Simulation summary

zincblende GaAs, Na_Ga, total magnetic moment 0 μB for q = 0 and 1 μB for q = -1 by DFT-HSE06 (remark: the spin is unsure; may be a broken-symmetry spin state) → mass-weighted displacement ΔQ between the charge states (0/-1) 5.01 amu^½ Å, largest displacement of an atom between the charge states (0/-1) 0.43 Å
wurtzite GaN (P63mc, hexagonal), V_N-P_N associate, charge +1, C1 symmetry, local vibrational mode: the 3rd highest of 3, mainly a stretch of Ga-P, in a phonon gap by DFT-r2SCAN → share of the mode's kinetic energy (on the defect's P) 0.73, share of the mode's kinetic energy (on a Ga 2.23 Å from the defect's P) 0.17, share of the mode's kinetic energy (on a Ga 2.20 Å from the defect's P) 0.03, share of the mode's kinetic energy (on a Ga 2.22 Å from the defect's P) 0.03, angle of the motion from the c axis (for the defect's P) 73 degrees
H3O⁺-mediated hydrolysis of the Si–C bond of the SiC or SiCO model cluster SiF3-CH2Si(OH)3 in water, 3 additional explicit water molecules, 1 M etchant, associative mechanism by LC-ωPBE-D3(BJ)/SMD//B3LYP-D4 (remark: this method missed its lab check; the change with temperature is unreliable; probably too high, as the hydronium must stay beside the bond) → log10 of the Eyring rate per bond in s⁻¹ (80 °C, 1 mol/L of etchant) -16.2, log10 of the Eyring rate per bond in s⁻¹ (160 °C, 1 mol/L of etchant) -13.0
reaction Ru(Me-amd)2(CO)2* → Ru(Me-amd)2(CO)* + CO* on Ru(0001) precovered with 5.7 NH per nm², 1.59 nm² cell, Me-amd: N,N'-dimethylacetamidinate by rev-vdW-DF2 (remark: this method missed its lab check on clean surfaces' barriers; the clean surface was searched harder than the layer; it binds differently on the clean surface) → energy of the transition state less that on the clean surface, both relative to the gas 1.33 eV
metal-insulator-metal stack (amorphous SiO2, Mo(110) electrodes, O excess of 1.8 atoms/nm²), Si atom (bonded to 3 O at 1.64 to 1.70 Å and 1 N at 1.74 Å; bonded to the added N; 3.0 Å into the amorphous SiO2 from the electrode's outer plane) at N on O's site (1.5 Å outside the electrode's outer plane) in a stack by LAK ΔSCF on r2SCAN geometries (remark: atoms' shifts narrowly missed their lab check; one small model of the interface; the stack has a lower, rebuilt form; the frozen core made Si's shifts 12% too large in test molecules) → core-level Si 2p binding-energy shift (relative to the same atom without the defect) -0.36 eV
amorphous Ga2O3, one N2 molecule, at one cell's bottleneck, in a ring of 5 Ga and 5 O atoms, centred 1.44 Å from the nearest atom of the undisturbed glass, closest contact N to Ga 2.26 Å by r2SCAN+rVV10 (remark: not checked against measurements; a learned potential made the glass; bonds of the glass change; for the intact gas, which may also react with the glass; a lower path may be missing) → barrier to permeation (highest point of the easiest path through the glass, relative to the free gas) 3.83 eV, barrier to diffusion (highest point of the easiest path through the glass, relative to the lowest site) 2.96 eV, zero-point correction to the barrier to permeation 0.07 eV
ZrO2 in the tetragonal P42/nmc structure with V replacing 6.25% of the cations and N replacing 3.12% of the anions, zero stress, one Zr30V2O62N2 special quasirandom structure (SQS) by r2SCAN+rVV10 (remark: this method missed its lab check) → mean static permittivity (at fixed strain) 44.9, lowest principal static permittivity (at fixed strain) 20.0, middle principal static permittivity (at fixed strain) 54.5, highest principal static permittivity (at fixed strain) 60.3
gas-phase dissociative ionization e⁻ + Ge(iPr)Cl3 → Ge(iPr)Cl2⁺ + Cl + 2 e⁻ by CCSD(T)//ωB97X-D3(BJ) (remark: not checked against measurements) → thermochemical threshold energy at 0 K 11.50 eV
amorphous ternary oxide containing indium and gallium in a mole ratio of 1 to 2, O atom (bonded to 3 In and 1 Ga; to 2 In and 1 Ga without the defect; 2.89 Å from the defect) at interstitial H (charge -1; as a hydroxyl; nearest metals In at 2.5 Å, In at 2.5 Å, Ga at 2.5 Å, Ga at 2.6 Å and In at 2.6 Å) by DFT-r2SCAN (remark: such values missed their lab check; a learned potential made the glass; metals trap two of the electrons, and in HSE06 such forms are almost never as stable as charge +1) → quadrupole coupling C_Q of ¹⁷O 2.86 MHz, field-gradient asymmetry η 0.36
ordered Hf0.5Zr0.5O2 (Pc, monoclinic), Si_Hf-C_O associate, polar orthorhombic phase, Hf and Zr in alternate (001) planes, charge +2, on the O site with 2 Hf at 2.12 to 2.24 Å and 2 Zr at 2.15 to 2.26 Å, atom: C with 2 O at 1.45 to 1.50 Å, 1 Si at 1.87 Å and 2 Zr at 2.43 to 2.82 Å, part of the defect by PBEsol ΔSCF on r2SCAN geometries (remark: such values missed their lab check) → core-level C 1s binding-energy shift (relative to C on O's site at charge -2) 5.75 eV
clean (111) surface of aluminum, N atom (bonded to 2 C and Ti, and to Al of the surface; one of 2 alike) of intact adsorbed Ti(NMe2)4, adsorbate coverage of 0.91 per nm² by RPBE ΔSCF on r2SCAN+rVV10 geometries (remark: not checked against measurements; partly dissociated, with a bond stretched by over 18%) → core-level N 1s binding-energy shift (relative to N bonded to 2 C and Ti in gaseous Ti(NMe2)4, after adding the adsorbate-free surface's work function) -0.22 eV
amorphous In-Ga-Zn oxide (In:Ga:Zn = 2:1:3), In atom (with a share of the trapped electrons; neighbours O at 2.16, 2.17 and 2.19 Å; nearest metal Zn at 2.62 Å; 4.66 Å from the defect) at interstitial H (charge -1; as a hydroxyl; nearest metals Zn at 2.1 Å, Zn at 2.3 Å, Zn at 2.4 Å, In at 2.5 Å and In at 2.7 Å) by HSE06 on r2SCAN geometries (remark: such values missed their lab check, which had only other elements; a learned potential made the glass; the structure isn't a minimum in HSE06; metals trap two of the electrons, and in HSE06 such forms are almost never as stable as charge +1; includes a lasting rearrangement of the glass) → quadrupole coupling C_Q of ¹¹⁵In -325 MHz, field-gradient asymmetry η 0.35
Pt(CH3)2(CO)2 adsorbed on Si-terminated PtSi(011) (axes b < a < c) precovered with 5.7 Cl per nm², lateral cell area: 1.58 nm² by rev-vdW-DF2 (remark: the surface itself rearranges) → longest Pt-C bond length within the adsorbate 2.10 Å, C-O bond length within the adsorbate 1.15 Å
5-atom Zn cluster on TiN(111) capped by 1 ML O occupying the N sites of the following layer, lowest-energy geometry found, no chemical reaction with the support by RPBE (remark: the same calculation in r2SCAN+rVV10 missed its lab check; a larger cell may hold a lower, longer shape; an idealized termination) → binding energy per atom against isolated adatoms (positive if bound) 0.27 eV, energy to detach one atom as an isolated adatom 0.22 eV, energy per atom relative to the bulk metal 0.46 eV, binding energy per atom against free atoms (positive if bound) 0.28 eV, energy to split into adsorbed clusters of 3 and 2 atoms 0.65 eV
zincblende AlP (F-43m, cubic), Gd_Al by DFT-r2SCAN → unpaired electrons outside 4f shells (charge +1) 1, unpaired electrons outside 4f shells (charge 0) 0.0
amorphous SiBCN with 8% H (modelled as Si28B24N54C8H10), reaction Si-C + CH3OH → Si-OCH3 + H-C of one molecule with one Si-C bond, at one 1.9 Å bond picked as typical, with the attacked Si bonded to 3 N and 1 C, and the leaving C to 2 B and 2 Si at angles of 99°, 107° and 119° to the bond by transition-state theory on r2SCAN+rVV10 (remark: not checked against measurements; the glass is a bond-switching model; other bonds change too; the highest of 2 saddles; includes the molecule's move from another atom, where it may react more easily; no tunnelling or back reaction) → log10 of the prefactor in s⁻¹ (including the zero-point term, 25 °C) 12.6, log10 of the prefactor in s⁻¹ (including the zero-point term, 400 °C) 12.2, log10 of the prefactor in s⁻¹ (including the zero-point term, 900 °C) 12.1